CaInVF6 in P312, -2.25% uniaxial strain along [0001], other dimensions held / PET-OMat-S (machine-learned potential) / lowest q = 0 optical phonon frequency ν$_{opt}$ (minus sign if imaginary): 59.48 cm⁻¹
Hg$_7$S$_3$SeTe$_3$ in No. 160, same cell size and shape as Cd$_7$S$_3$SeTe$_3$ / PBEsol / lowest q = 0 optical phonon frequency ν$_{opt}$ (minus sign if imaginary): 11.38 cm⁻¹
AlCdCuSe$_3$ in No. 8 / r2SCAN / lowest q = 0 optical phonon frequency ν$_{opt}$ (minus sign if imaginary): 47.29 cm⁻¹ / orientation-averaged phonon thermal conductivity at 300 K: 4.533 W/(m·K) / orientation-averaged phonon thermal conductivity at 300 K for isotopically pure material: 4.572 W/(m·K)
YZrZn2 in Amm2 / PET-MAD-S 1.6 (machine-learned potential) / lowest q = 0 optical phonon frequency ν$_{opt}$ (minus sign if imaginary): 103.1 cm⁻¹
Ag$_3$Te$_2$ in No. 99 / PBEsol / lowest q = 0 optical phonon frequency ν$_{opt}$ (minus sign if imaginary): 56.46 cm⁻¹ / e-ph resistivity at 300 K (I ∥ ab): 29.32 uOhm cm / c-axis electron-phonon resistivity at 300 K: 38.62 uOhm cm / EPC constant λ: 0.302 / average distance an electron travels between collisions at 300 K: 7.218 nm
Fe2Ni3 in I4/mmm / PBEsol / lowest q = 0 optical phonon frequency ν$_{opt}$ (minus sign if imaginary): 132.2 cm⁻¹
Cu$_3$Ti in No. 139, same cell size and shape as TiAl$_3$ / r2SCAN / lowest q = 0 optical phonon frequency ν$_{opt}$ (minus sign if imaginary): 57.42 cm⁻¹
Al$_2$O$_9$Sr$_3$Ti in No. 164 / SG4 / lowest q = 0 optical phonon frequency ν$_{opt}$ (minus sign if imaginary): 127.4 cm⁻¹
K2ThCu2S4 in C2/m, +1% biaxial strain in the (100) plane / PBEsol / lowest q = 0 optical phonon frequency ν$_{opt}$ (minus sign if imaginary): 68.48 cm⁻¹
K2TeI6 in Fm-3m / HSE06 / lowest q = 0 optical phonon frequency ν$_{opt}$ (minus sign if imaginary): -26.96 cm⁻¹
BrHIY in No. 186 / vdW-DF / lowest q = 0 optical phonon frequency ν$_{opt}$ (minus sign if imaginary): 13.00 cm⁻¹
Mg$_2$Pb$_3$ in No. 166, shear strain of +2.4% between the [0001] and [11$\bar{2}$0] directions / PBEsol / lowest q = 0 optical phonon frequency ν$_{opt}$ (minus sign if imaginary): 15.18 cm⁻¹